{"formula": "Mn₂GeO₆", "sg": "P-31m, no. 162", "case": "ion: O, by: vacancy, directions: 1", "xc": "a search for hops corrected in HSE06 (with a learned potential, which alone relaxed some or all structures)", "V_O hopping barrier E_mig for the easiest percolating pathway at the HSE06 level [eV]": 2.20}
{"formula": "Ta₂Os₅GeB₂", "sg": "P4/mbm, no. 127", "xc": "PBEsol", "mass per unit volume [g/cc]": 18.17, "formation energy ΔE_cp relative to the most competing phases [meV atom⁻¹]": -4, "N(E_F) [per eV per atom]": 0.36}
{"formula": "Ca₁₅CuO₁₆", "sg": "Immm, no. 71", "xc": "r2SCAN0", "calculated energy band gap [eV]": 4.40}
{"formula": "NiV₂O₆", "sg": "C2/m, no. 12", "case": "(20-1) face", "xc": "r2SCAN+U+rVV10", "semilocal ionisation potential IP = E_vac − E_V [eV]": 9.24, "electron affinity (semilocal DFT) [eV]": 6.72}